InGaZnO4 (amorphous, low density, 5.53 g/cm³), O atom (of a hydroxyl; neighbours Zn at 1.93 Å (which has 4 O), Ga at 1.96 Å (5 O); H at 0.981 Å; 0.98 Å from the defect) at interstitial H (charge -1; as a hydroxyl; nearest metals Ga at 2.4 Å, Zn at 2.5 Å, Zn at 2.5 Å, Zn at 2.9 Å and Ga at 3.1 Å) / HSE06 on r2SCAN geometries (remark: such values missed their lab check; a learned potential made the glass; it may ionize in a larger cell; metals trap two of the electrons, and in HSE06 such forms are almost never as stable as charge +1; includes a lasting rearrangement of the glass; the sign means little, as η is near 1) / quadrupole coupling C_Q of ¹⁷O 6.30 MHz / field-gradient asymmetry η 0.82